Computed values

W on Hf's site in monoclinic HfO2 (space group P21/c) (charge 0, spin 1, about C1 symmetry) was studied in r2SCAN on HSE06 geometries, where its combined contribution of all hafnium atoms to the net spin magnetisation equals 0.08 electrons, its combined contribution of all oxygen atoms to the net spin magnetisation equals 0.45 electrons and its combined contribution of all tungsten atoms to the net spin magnetisation equals 1.47 electrons.